First-principles data

Q: What does PET-OMat-S (machine-learned potential) give for Na5LiSbAs in R3m?
A: The elastic modulus C44 is 4.27 GPa, the Hill-averaged Poisson ratio is 0.321, the longitudinal acoustic velocity (polycrystalline average) is 3.364 km/s, the transverse acoustic velocity vT in polycrystalline form is 1.726 km/s and the Debye temperature derived from elastic moduli is 193.1 K.

Task: estimate the TM result for monoclinic Ti₂NbMoC₃ in Cm (remark: doubtful: it includes the strain energy of another functional's geometry).
Answer: heat of formation -0.72 eV/atom

Q: What does PBE+U give for monoclinic Li₂Co₂TeO₆ in C2/m?
A: The unit-cell edge length a is 5.362 Å, the cell parameter along the b axis is 9.043 Å, the lattice parameter c is 5.246 Å and the conventional unit-cell parameter β is 109.9 deg.

Q: What does MACE-MPA-0 (machine-learned potential) give for monoclinic FeCo₄Ga in C2/m?
A: The volume is 11.7 Å^3/atom.

Q: What does HSE06 give for TaPtSi in Pnma (-0.75% biaxial strain in the (001) plane)?
A: The density of electronic states g(E) within roughly 0.4 eV on either side of the Fermi level is 0.398 states/eV per atom, the E_strained − E_unstrained is 1.785 meV/atom and the direction-averaged in-plane stress σip (positive for tension) is -2.574 GPa.

Q: What does GFN1-xTB (tight binding) give for cubic Cu₇Pb in Fm3̄m?
A: The shear modulus (VRH average) is 18.90 GPa, the E_Hill is 52.23 GPa, the elastic modulus C11 is 88.46 GPa, the elastic modulus C12 is 66.11 GPa, the elastic modulus C44 is 26.89 GPa and the Hill-averaged Poisson ratio is 0.382.

Task: estimate the LDA result for tetragonal Hf₃FeIr₂ in P4/mmm (remark: doubtful).
Answer: total magnetic moment per atom 0.15 Bohr magnetons per atom

As measured, unstrained GeO2 (rutile, P42/mnm) has a band gap of 4.6 eV.
Q: What does HSE06 give for α-PbO2-type GeO₂ in Pbcn ((010)-plane biaxial strain: -1%)?
A: The calculated minimum direct band gap is 4.253 eV, the E_strained − E_unstrained is 3.152 meV/atom and the direction-averaged in-plane stress σip (positive for tension) is -5.114 GPa.